Calculated properties

Within GGA-PBEsol, LaEuHf3N5 (R3m) is found to have a mean linear thermal expansion at 300 K in the full quasi-harmonic approximation by PBEsol of 7.7 10⁻⁶/K and a share of the positive part of the expansion at 300 K that modes with a negative Grüneisen parameter cancel, by PBEsol of 0.0 %.
MnPtO4 (I41md) was studied in r2SCAN+U, where its volume equals 10.1 Å³/atom.